Simulation summary

crystal, space group, case, functional, remark, result
monoclinic HfO2, P21/c, "Ti on Hf's site, neutral, 1e20 defects/cm³, averaged over directions", r2SCAN + T-matrix and Boltzmann transport, this method missed its lab check; the host's anharmonic force constants fit less well than usual, lattice thermal conductivity at room temperature with a boundary scattering length of 20 nm 5.09 W/(m K); lattice thermal conductivity at room temperature with a boundary scattering length of 100 nm 7.86 W/(m K); lattice thermal conductivity at room temperature with a boundary scattering length of 1000 nm 10.9 W/(m K)
OH(a) → H(a) + O(a) on the (110) face of molybdenum precovered with oxygen at 8.0 atoms/nm², -, 1.12 nm² cell, harmonic transition-state theory on optB88-vdW//rev-vdW-DF2, "the same calculation in rev-vdW-DF2 missed its lab check on clean surfaces' barriers; the layer rearranges into a higher form than its reference, and a lower one may exist", "200 °C forward rate constant, log10(k/s⁻¹) 1.8; 300 °C forward rate constant, log10(k/s⁻¹) 3.8; 400 °C forward rate constant, log10(k/s⁻¹) 5.2; log10 of the site-normalized backward rate constant in s⁻¹ at unit coverages, 300 °C -2.0"
O⁺ fragment ion production via e⁻ + POCl → PCl + O⁺ + 2e⁻ in the gas phase, -, -, ωB97M-V//ωB97X-D3(BJ), "not checked against measurements; unsure, as CCSD(T) disagrees", thermochemical threshold E_th(0 K) 20.41 eV
gaseous Hf(NMe2)3⁻, -, "singlet, anion of: tris(dimethylamido)hafnium", ωB97X-D3(BJ), more diffuse functions might bind the anion more, Hirshfeld charge on Hf 0.17 e; stockholder (Hirshfeld) charge on each dimethylamido ligand -0.39 e
gas-phase dissociative ionization e⁻ + TeH(OSiMe3) → TeH⁺ + OSiMe3 + 2 e⁻, -, -, PBE0-D3(BJ)//ωB97X-D3(BJ), not checked against measurements, thermochemical threshold E_th(0 K) 11.59 eV
gaseous NiMe2(tmeda), -, tmeda: tetramethylethylenediamine, ωB97M-V//PBE0-D3(BJ), -, energy of the triplet relative to the singlet 32.5 kJ/mol
pristine ruthenium (0001) substrate, -, "C atom (in C8H10O2Ru; bonded to 3 H and C; one of 2 alike) of the adsorbed product of the step Ru(dmbd)(CO)3 → Ru(dmbd)(CO)2* + CO* (dmbd = 2,3-dimethylbutadiene), coverage 0.99 per nm²", r2SCAN on r2SCAN+rVV10 geometries, "the product may have lower forms; a charge-transfer final state, so the main line may lie higher", atoms-in-molecules (AIM) charge on C with the core vacancy present and its charge counted -1.14 e; Bader electrons gained by the adsorbate upon core-hole creation (overestimates the charge transfer) 0.79
free pair of neutral aluminum and hafnium atoms, -, "lowest electronic state found, relative to the separate atoms", scalar-relativistic r2SCAN, not checked against measurements, pair potential V(r) at r = 0.25 Å 8874.2 eV; pair potential V(r) at r = 0.3 Å 5621.6 eV; pair potential V(r) at r = 0.35 Å 3738.4 eV; pair potential V(r) at r = 0.4 Å 2593.6 eV; pair potential V(r) at r = 0.45 Å 1852.3 eV; pair potential V(r) at r = 0.5 Å 1343.5 eV
prereaction complex for the insertion TaCl5(g) + SiH2(g) → Ta(SiH2Cl)Cl4(g), -, singlet, ωB97X-D3(BJ), -, relative entropy at 298 K and 1 bar (vs. separated reactants) -146.4 J/(mol K); tantalum–hydrogen interatomic distance for the additional bond joining the reactants 1.95 Å; Ta–H Mayer BO (additional inter-reactant bond) 0.40; net charge of the first reactant fragment from Hirshfeld population analysis 0.05 e
monolayer WSe2 on a polar monolayer of α-In2Se3-type In2S3, -, "2×2 on √3×√3 cells, rotated by 30°, the polar layer strained to fit, the polar layer's dipole away from WSe2, which lies on its sixfold side", HSE06 on r2SCAN+rVV10 geometries, not checked against measurements, energy of the WSe2 valence-band top with respect to the polar layer's valence-band top 2.046 eV; valence-band maximum (VBM) energy of WSe2 aligned to the vacuum beneath the polar layer -3.948 eV; CB offset of WSe2 measured from the polar layer's CB edge 1.873 eV; WSe2 conduction band edge position versus the vacuum level outside the polar layer's bottom surface -1.913 eV
InGaZnO4 quenched into the amorphous state at 3 K ps⁻¹, -, "O atom (bonded to 1 In, 1 Ga and 2 Zn; 2.82 Å from the defect) (the lower in shift of 2 such) at an O vacancy holding one H (charge -1; as H on metal; the missing O was bonded to 1 In, 1 Ga and 2 Zn; nearest metals Ga at 1.2 Å, Ga at 1.7 Å, Ga at 2.8 Å, Zn at 3.0 Å and In at 3.3 Å)", DFT-r2SCAN, "not checked against measurements; a learned potential made the glass; it may ionize in a larger cell; metals trap two of the electrons, and in HSE06 such forms are almost never as stable as charge +1; without the cell's charged background, about 0.2 eV higher per unit of positive charge; with the core hole its sign may differ", "initial-state ΔBE(O 1s) vs. the O mean in the defect-free film -0.25 eV; O 1s BE shift (initial state only, same atom, defective minus pristine) -0.36 eV"
HF-induced splitting of Si(NH2)3-N(CH3)SiH3 (SiCN model cluster) at its Si–N bond under aqueous conditions, -, "3 further explicit waters, etchant at 1 mol/L, associative path", ωB97M-V/SMD//B3LYP-D4, this method missed its lab check, "electronic energy of the adduct (third intermediate) referenced to the infinitely separated reactants -86.1 kJ/mol; ΔE_el(separated reactants → TS4, Si–N scission) -76.1 kJ/mol; ΔE_elec of the product complex vs. separated reactants -149.8 kJ/mol"
4H-carborundum, #186, "Fe at the C position (FeC), on the 2a site with 4 Si neighbours at a mean 1.89 Å", DD-RSH-CAM, this method missed its lab check on levels, "PL FWHM (300 K, electron capture, initial charge +2) 0.42 eV"
bare AlN(10-10), -, "band of the umbrella of CH3 bonded to N (mixed with the antisymmetric deformation of CH3 bonded to N; the lower in wavenumber of 2 such; one mode per cell) at the reacting site after the step SiMe3(NMe2) → SiMe3* + NMe2*, 0.9 nm² cell", r2SCAN+rVV10, the product may have lower forms, fraction of the band's vibrational character from the assigned motion 75 %
fcc rhodium (100) surface with one adsorbed chlorine atom per cell, -, 116 Å² surface cell, DFT-r2SCAN, not checked against measurements, k∥-conserving fraction of electron reflection 0.77; electron interband reflection coefficient 0.30
α-cristobalite SiO2(101) with 4.9 single silanols per nm², -, "C atom (in C4H14HfN3; bonded to 3 H and N; one of 4 alike) of the adsorbed product of the step O-Hf(C5H5)(NMe2)2* + NH3 → O-Hf(NH2)(NMe2)2* + CpH (earlier: HfCp(NMe2)3 binds at O-H and loses NMe2 as HNMe2), coverage 0.61 per nm²", r2SCAN ΔSCF on r2SCAN+rVV10 geometries, "its lab check passed, but had no case like this; the product may have lower forms", "C 1s binding energy (referenced to the vacuum level of the adsorbate-free surface, calibrated to one measured line) 290.85 eV"
Ta((CH3)3CN)(N(CH3)2)2N adsorbed on N-terminated ε-TaN(10-11), -, -, rev-vdW-DF2, this method missed its lab check, "E_f (vs. Ta(s), CH4(g), NH3(g), H2(g)) 1.25 eV"
the reaction MoO2NCl* → MoO2N* + Cl* on Mo/N-terminated β-Mo2N(001), -, -, harmonic transition-state theory on optB88-vdW//rev-vdW-DF2, the same calculation in rev-vdW-DF2 missed its lab check on barriers, "200 °C forward rate constant, log10(k/s⁻¹) 11.6; 300 °C forward rate constant, log10(k/s⁻¹) 11.8; 400 °C forward rate constant, log10(k/s⁻¹) 12.0; log10 of the site-normalized backward rate constant in s⁻¹ at unit coverages, 300 °C 9.6"
the aqueous cleavage of the Si-N bond of Si(OH)3-NH2 (a cluster model of silicon nitride) by water (helped by ethylenediamine), -, "3 further explicit waters, etchant at 1 mol/L, associative path", PBE0-D3(BJ)/SMD//B3LYP-D4, this method missed its lab check, "Gibbs energy change ΔG for forming the prereaction complex from the separated reactants at 25 °C -2.6 kJ/mol; relative Gibbs energy of TS1 (Si-O bond forming and H transfer, 25 °C, separated reactants taken as zero) 39.3 kJ/mol; G_rel of the 1st intermediate (adduct, T = 25 °C, referenced to separated reactants) 6.4 kJ/mol; G_rel of intermediate 2 (adduct, 25 °C, reference: reactants at infinite separation) -11.1 kJ/mol; Gibbs free energy of TS3 (Si-N bond cleavage) relative to the separated reactants at 25 °C 6.0 kJ/mol; ΔG of the product complex vs. separated reactants (25 °C) -45.8 kJ/mol"
gaseous Rh(CO)(NH3)⁻, -, "singlet, anion of: ammine(carbonyl)rhodium", ωB97X-D3(BJ), -, Hirshfeld charge on Rh -0.55 e; Hirshfeld fragment charge of CO -0.49 e; sum of Hirshfeld atomic charges over the NH3 ligand 0.04 e
a-SiN:H with 20 at.% H (Si44N62H26 model), -, "reaction Si-N + NH3 → Si-NH2 + H-N of one molecule with one Si-N bond, at one 1.79 Å bond picked for a low transition state and for a low product, with the attacked Si bonded to 1 H and 3 N, and the leaving N to 1 H and 2 Si at angles of 109° and 136° to the bond", transition-state theory on r2SCAN+rVV10, not checked against measurements; the glass is a bond-switching model; no tunnelling or back reaction, "lg A at 25 °C (prefactor A in s⁻¹, incl. ZPVE contribution) 13.7; log₁₀ k (k in s⁻¹, from the reactant complex, 400 °C) 7.6; lg A at 400 °C (prefactor A in s⁻¹, incl. ZPVE contribution) 12.6; log₁₀ k (k in s⁻¹, from the reactant complex, 900 °C) 9.4; lg A at 900 °C (prefactor A in s⁻¹, incl. ZPVE contribution) 12.3"
the gas-phase dissociative ionization e⁻ + SOF2 → SOF⁺ + F + 2 e⁻, -, -, ωB97M-V//ωB97X-D3(BJ), not checked against measurements, thermochemical threshold E_th(0 K) 13.76 eV
"low-k OSG Si-C scission by 2 HF (aqueous, cluster model SiF3-CH3)", -, "3 further explicit waters, etchant at 1 mol/L, its parts already together, associative path", ωB97M-V/C-PCM//B3LYP-D4, this method missed its lab check; the change with temperature is unreliable, log10 of the Eyring rate constant per bond (s⁻¹) at 80 °C and 1 M preassociated etchant -11.5
(2×1) phase of H-capped Si(001), -, "reaction GaCH3(g) + H* → GaH(CH3)* (insertion in a surface bond) at a surface Ge atom next to Si, 2.36 nm² cell", RPBE//r2SCAN+rVV10, not checked against measurements, E_a (from the adsorbed state) 0.73 eV; E(TS) − E(separated reactants) 0.70 eV; reverse barrier 1.47 eV